DFT results

Task: estimate the HSE06 hybrid DFT result for CaLaMn4As4 (P4/mmm).
Answer: theoretical band gap 0.0 eV

Q: What does DFT-LDA give for Pd2Zn3 (P-3m1)?
A: The mean density of states in a window of roughly ±0.2 eV centred on EF is 0.357 states/eV per atom.

Q: What does r2SCAN meta-GGA give for Ba2SrY3Ag3Sn3 (Imm2) ((100) plane strained biaxially by +2%, remaining dimensions unchanged)?
A: The mean density of states in a window of roughly ±0.4 eV centred on EF is 0.527 states/eV per atom, the energy relative to the unstrained structure is 6.791 meV per atom and the mean biaxial stress (tension positive) is 1.776 GPa.

Q: What does r2SCAN meta-GGA give for Ta3CrAl2C2 (P3m1) ((0001) biaxial strain, ε = +1%)?
A: The volume per atom is 14 Å³/atom.

Task: estimate the LAK result for Ga4AlSb5 (Cm) (remark: doubtful: it includes the strain energy of another functional's geometry).
Answer: E_f -0.3 eV atom⁻¹

Q: What does r2SCAN meta-GGA give for VPd4Au3 (Fmmm) ((001) biaxial strain, ε = -2%) (remark: doubtful: the cells may be in different spin or electronic states, so their differences needn't come from the stated change)?
A: The ε⊥ (normal to the (001) plane) is 3.048 %.

Task: estimate the SCAN result for KB2AsO6 (R-3) (with the lattice vectors of KB2SbO6).
Answer: CBM effective mass 1.07 m0

Q: What does DFT (PBEsol) give for Cr2Co (Fd-3m)?
A: The mean density of states in a window of roughly ±0.2 eV centred on EF is 1.066 states/eV per atom.

Q: What does DFT (PBEsol) give for ordered AlSb0.6As0.4 (C2)?
A: The theoretical band gap is 1.1 eV.

Task: estimate the r2SCAN-L result for Sc4Co (I4/m).
Answer: mean density of states in a window of roughly ±0.2 eV centred on EF 1.185 states/eV per atom

Task: estimate the HSE06 hybrid DFT result for ordered CaHf0.5Ti0.5O3 (I4/m) (under 3 GPa pressure).
Answer: volume per atom 12 Å³/atom

Task: estimate the GW (G₀W₀@PBE) result for hafnium germanate (I-4m2) (with the lattice vectors of TiGeO4).
Answer: theoretical band gap 6.1 eV

Q: What does r2SCAN meta-GGA give for B19 TiAu (uniaxial strain ε = +0.75% along [010])?
A: The theoretical band gap is 0.0 eV.

Task: estimate the HSE06 hybrid DFT result for K2SnHfSe4 (Cmmm) (P2/m ordered phase, 62% dissimilar pairs) (remark: doubtful: it includes the strain energy of another functional's geometry).
Answer: E − E(P2/m order, 46% unlike pairs) 275.4 meV per atom

Q: What does B3LYP give for RbCaVI2Cl4 (C2) (spins ferromagnetic) (remark: doubtful)?
A: The theoretical band gap is 2.8 eV.

Q: What does HSE06 hybrid DFT give for Nb5CrC3N3 (P3m1)?
A: The mean density of states in a window of roughly ±0.4 eV centred on EF is 0.309 states/eV per atom.

Q: What does mTASK give for C10H10FeN4O10 (P-1) (under 1.5 GPa pressure)?
A: The maximum site-projected spin moment is 3.782 Bohr magnetons.

Q: What does HSE06 hybrid DFT give for Pt10CoNi (P2/m) (remark: not the ground state)?
A: The net magnetic moment μ is 0.5 μB per atom.

Task: estimate the DFT-LDA result for Sb3S2 (I4/mmm).
Answer: mean density of states in a window of roughly ±0.2 eV centred on EF 0.531 states/eV per atom

Q: What does SevenNet-l3i5 (machine-learned potential) give for V4MoSi3 (I4/mcm)?
A: The volume per atom is 13 Å³/atom.

Q: What does r2SCAN+D3(BJ) give for PtS2Cl6 (P-1) (remark: doubtful)?
A: The CBM effective mass is 0.83 m0.

Q: What does r2SCAN meta-GGA give for Ti2PtNi (P21/m)?
A: The mass density is 10.02 g/cm^3, the mean distance to the closest neighbouring atom is 2.621 Å, the lattice parameter a is 4.811 Å, the unit-cell parameter b is 4.406 Å, the cell parameter along the c axis is 5.497 Å and the conventional unit cell angle β is 96.37 °.

Q: What does DFT (PBEsol) give for Cu3AuS2 (R32)?
A: The theoretical minimum vertical band gap is 1.370 eV.

Task: estimate the DFT-LDA result for CuNb (Pm-3m).
Answer: volume per atom 14 Å³/atom